formula & system & method & remark & result \\
\hline
gas-phase reaction ZrCl(OMe)3 → ZrCl(OMe)2 + OMe & - & a collision-limit estimate on r²SCAN-D4//PBE0-D3(BJ) & not checked against measurements & log10 of an upper bound on the high-pressure rate constant in s⁻¹ (200 °C) -30.4; log10 of an upper bound on the high-pressure rate constant in s⁻¹ (300 °C) -21.7; log10 of an upper bound on the high-pressure rate constant in s⁻¹ (400 °C) -15.5 \\
gas-phase reaction Cr(CO)5(CNMe) → Cr(CO)5 + CNMe & CNMe: methyl isocyanide & a collision-limit estimate on ωB97M(2)//PBE0-D3(BJ) & not checked against measurements & log10 of an upper bound on the high-pressure rate constant in s⁻¹ (200 °C) -5.0; log10 of an upper bound on the high-pressure rate constant in s⁻¹ (300 °C) -0.9; log10 of an upper bound on the high-pressure rate constant in s⁻¹ (400 °C) 1.9 \\
gas-phase reaction TiBr(OMe)3 → TiBr(OMe)2 + OMe & - & a collision-limit estimate on ωB97M(2)//PBE0-D3(BJ) & not checked against measurements & log10 of an upper bound on the high-pressure rate constant in s⁻¹ (200 °C) -24.1; log10 of an upper bound on the high-pressure rate constant in s⁻¹ (300 °C) -16.5; log10 of an upper bound on the high-pressure rate constant in s⁻¹ (400 °C) -11.1 \\
gas-phase reaction Zr(iBu)(OMe)3 → Zr(OMe)3 + iBu & - & a collision-limit estimate on CCSD(T)//PBE0-D3(BJ) & not checked against measurements & log10 of an upper bound on the high-pressure rate constant in s⁻¹ (400 °C) -2.0 \\
gas-phase reaction ZnMe(OAc) → ZnMe + OAc & - & a collision-limit estimate on CCSD(T)//PBE0-D3(BJ) & not checked against measurements; the program warned about an electronic state & log10 of an upper bound on the high-pressure rate constant in s⁻¹ (200 °C) -33.1; log10 of an upper bound on the high-pressure rate constant in s⁻¹ (300 °C) -24.2; log10 of an upper bound on the high-pressure rate constant in s⁻¹ (400 °C) -17.9 \\
the gas-phase reaction Ti(C5Me5)(OMe)3 → Ti(OMe)3 + C5Me5 & - & a collision-limit estimate on ωB97M(2)//PBE0-D3(BJ) & not checked against measurements & log10 of an upper bound on the high-pressure rate constant in s⁻¹ (200 °C) -12.7; log10 of an upper bound on the high-pressure rate constant in s⁻¹ (300 °C) -6.8; log10 of an upper bound on the high-pressure rate constant in s⁻¹ (400 °C) -2.7 \\
the gas-phase reaction Ni(CO)3(CNMe) → Ni(CO)3 + CNMe & CNMe: methyl isocyanide & a collision-limit estimate on CCSD(T)//PBE0-D3(BJ) & not checked against measurements & log10 of an upper bound on the high-pressure rate constant in s⁻¹ (200 °C) 2.0 \\
gas-phase reaction SnMe3(OAc) → SnMe3 + OAc & - & a collision-limit estimate on CCSD(T)//PBE0-D3(BJ) & not checked against measurements; the program warned about an electronic state & log10 of an upper bound on the high-pressure rate constant in s⁻¹ (200 °C) -26.2; log10 of an upper bound on the high-pressure rate constant in s⁻¹ (300 °C) -18.3; log10 of an upper bound on the high-pressure rate constant in s⁻¹ (400 °C) -12.7 \\
gas-phase reaction CuCp(PH3) → CuCp + PH3 & - & a collision-limit estimate on CCSD(T)//PBE0-D3(BJ) & not checked against measurements & log10 of an upper bound on the high-pressure rate constant in s⁻¹ (200 °C) -2.9; log10 of an upper bound on the high-pressure rate constant in s⁻¹ (300 °C) 0.7; log10 of an upper bound on the high-pressure rate constant in s⁻¹ (400 °C) 3.2 \\
gas-phase reaction In(NMe2)(OiPr)2 → In(NMe2)(OiPr) + OiPr & - & a collision-limit estimate on PBE0-D3(BJ) & not checked against measurements & log10 of an upper bound on the high-pressure rate constant in s⁻¹ (400 °C) -0.9 \\
gas-phase reaction In(C5Me5) → In + C5Me5 & - & a collision-limit estimate on PBE0-D3(BJ) & not checked against measurements; spin-orbit coupling is treated only roughly & log10 of an upper bound on the high-pressure rate constant in s⁻¹ (200 °C) -12.3; log10 of an upper bound on the high-pressure rate constant in s⁻¹ (300 °C) -7.2; log10 of an upper bound on the high-pressure rate constant in s⁻¹ (400 °C) -3.7 \\
gas-phase reaction LaCp2Et → LaCp2 + Et & - & a collision-limit estimate on ωB97M-V//PBE0-D3(BJ) & not checked against measurements & log10 of an upper bound on the high-pressure rate constant in s⁻¹ (200 °C) -10.2; log10 of an upper bound on the high-pressure rate constant in s⁻¹ (300 °C) -5.0; log10 of an upper bound on the high-pressure rate constant in s⁻¹ (400 °C) -1.4 \\
gas-phase reaction Ru(Me-amd)2(CO)2 → Ru(Me-amd)2(CO) + CO & Me-amd: N,N'-dimethylacetamidinato & a collision-limit estimate on ωB97M(2)//PBE0-D3(BJ) & not checked against measurements & log10 of an upper bound on the high-pressure rate constant in s⁻¹ (200 °C) -1.7; log10 of an upper bound on the high-pressure rate constant in s⁻¹ (300 °C) 1.8 \\
the gas-phase reaction [Sr(NEt2)2]2 → 2 Sr(NEt2)2 & - & a collision-limit estimate on PBE0-D3(BJ) & not checked against measurements & log10 of an upper bound on the high-pressure rate constant in s⁻¹ (200 °C) -3.0; log10 of an upper bound on the high-pressure rate constant in s⁻¹ (300 °C) 1.3; log10 of an upper bound on the high-pressure rate constant in s⁻¹ (400 °C) 4.2 \\
gas-phase reaction [Ca(OMe)2]2 → 2 Ca(OMe)2 & - & a collision-limit estimate on r²SCAN-D4//PBE0-D3(BJ) & not checked against measurements & log10 of an upper bound on the high-pressure rate constant in s⁻¹ (200 °C) -6.7; log10 of an upper bound on the high-pressure rate constant in s⁻¹ (300 °C) -2.2; log10 of an upper bound on the high-pressure rate constant in s⁻¹ (400 °C) 0.9 \\
gas-phase reaction TaCl4(acac) → TaCl3(acac) + Cl & acac: acetylacetonato & a collision-limit estimate on CCSD(T)//PBE0-D3(BJ) & not checked against measurements; the program warned about an electronic state & log10 of an upper bound on the high-pressure rate constant in s⁻¹ (200 °C) -22.6; log10 of an upper bound on the high-pressure rate constant in s⁻¹ (300 °C) -15.6; log10 of an upper bound on the high-pressure rate constant in s⁻¹ (400 °C) -10.7 \\
gas-phase reaction TaCpCl4 → TaCpCl3 + Cl & - & a collision-limit estimate on CCSD(T)//PBE0-D3(BJ) & not checked against measurements & log10 of an upper bound on the high-pressure rate constant in s⁻¹ (200 °C) -18.3; log10 of an upper bound on the high-pressure rate constant in s⁻¹ (300 °C) -12.1; log10 of an upper bound on the high-pressure rate constant in s⁻¹ (400 °C) -7.8 \\
gas-phase reaction Al(SiH3)Cl2 → Al(SiH3)Cl + Cl & - & a collision-limit estimate on PBE0-D3(BJ) & not checked against measurements & log10 of an upper bound on the high-pressure rate constant in s⁻¹ (200 °C) -35.1; log10 of an upper bound on the high-pressure rate constant in s⁻¹ (300 °C) -26.0; log10 of an upper bound on the high-pressure rate constant in s⁻¹ (400 °C) -19.6 \\
the gas-phase reaction [La(NHMe)3]2 → 2 La(NHMe)3 & - & a collision-limit estimate on ωB97M(2)//PBE0-D3(BJ) & not checked against measurements & log10 of an upper bound on the high-pressure rate constant in s⁻¹ (300 °C) -0.4; log10 of an upper bound on the high-pressure rate constant in s⁻¹ (400 °C) 2.4 \\
gas-phase reaction AlF3(py) → AlF3 + pyridine & py: pyridine & a collision-limit estimate on ωB97M-V//PBE0-D3(BJ) & not checked against measurements & log10 of an upper bound on the high-pressure rate constant in s⁻¹ (200 °C) -1.6; log10 of an upper bound on the high-pressure rate constant in s⁻¹ (300 °C) 1.8 \\
gas-phase reaction SiCl3(O2CH) → SiCl3 + O2CH & - & a collision-limit estimate on CCSD(T)//PBE0-D3(BJ) & not checked against measurements; a large T1 diagnostic; the program warned about an electronic state & log10 of an upper bound on the high-pressure rate constant in s⁻¹ (200 °C) -35.6; log10 of an upper bound on the high-pressure rate constant in s⁻¹ (300 °C) -26.0; log10 of an upper bound on the high-pressure rate constant in s⁻¹ (400 °C) -19.3 \\
gas-phase reaction Ir(Me-amd)(cod) → Ir(cod) + Me-amd & Me-amd: N,N'-dimethylacetamidinato, cod: 1,5-cyclooctadiene & a collision-limit estimate on CCSD(T)//PBE0-D3(BJ) & not checked against measurements; the program warned about an electronic state & log10 of an upper bound on the high-pressure rate constant in s⁻¹ (200 °C) -31.4; log10 of an upper bound on the high-pressure rate constant in s⁻¹ (300 °C) -22.3; log10 of an upper bound on the high-pressure rate constant in s⁻¹ (400 °C) -15.8 \\
the gas-phase reaction GaCl2(Me-amd) → GaCl2 + Me-amd & Me-amd: N,N'-dimethylacetamidinato & a collision-limit estimate on CCSD(T)//PBE0-D3(BJ) & not checked against measurements; the program warned about an electronic state & log10 of an upper bound on the high-pressure rate constant in s⁻¹ (200 °C) -25.8; log10 of an upper bound on the high-pressure rate constant in s⁻¹ (300 °C) -17.8; log10 of an upper bound on the high-pressure rate constant in s⁻¹ (400 °C) -12.1 \\
gas-phase reaction HfCpCl3 → HfCpCl2 + Cl & - & a collision-limit estimate on ωB97M(2)//PBE0-D3(BJ) & not checked against measurements & log10 of an upper bound on the high-pressure rate constant in s⁻¹ (200 °C) -37.1; log10 of an upper bound on the high-pressure rate constant in s⁻¹ (300 °C) -27.8; log10 of an upper bound on the high-pressure rate constant in s⁻¹ (400 °C) -21.2 \\
gas-phase reaction [AlMeCl2]2 → 2 AlMeCl2 & - & a collision-limit estimate on r²SCAN-D4//PBE0-D3(BJ) & not checked against measurements & log10 of an upper bound on the high-pressure rate constant in s⁻¹ (200 °C) 5.3; log10 of an upper bound on the high-pressure rate constant in s⁻¹ (300 °C) 7.8; log10 of an upper bound on the high-pressure rate constant in s⁻¹ (400 °C) 9.5 \\
gas-phase reaction Hf(hmds)(OMe)3 → Hf(OMe)3 + hmds & hmds: bis(trimethylsilyl)amido & a collision-limit estimate on ωB97M-V//PBE0-D3(BJ) & not checked against measurements & log10 of an upper bound on the high-pressure rate constant in s⁻¹ (200 °C) -30.9; log10 of an upper bound on the high-pressure rate constant in s⁻¹ (300 °C) -21.8; log10 of an upper bound on the high-pressure rate constant in s⁻¹ (400 °C) -15.4 \\